Computed values

- MnAg2 (space group #71): r2SCAN theoretical density 8.96 g/cm^3, energy relative to competing phases 48 meV per atom, cohesive energy 2.96 eV per atom, electronic density of states at the Fermi level N(EF) 0.36 per eV per atom
- LaPa7O19 (space group #160): HSEsol atomic volume 13.3 Å3/atom
- Se2S (space group C2): derived from AMSET without the carriers' screening of phonons (r2SCAN's bands fitted to HSE06's, with spin-orbit coupling), and from the phonons' Boltzmann equation (r2SCAN+rVV10) ZT_max (n-type, T = 900 K, κph scaled from 300 K) 0.85
- Fe4Co8Ga3Ge (space group R-3m): r2SCAN B0 207 GPa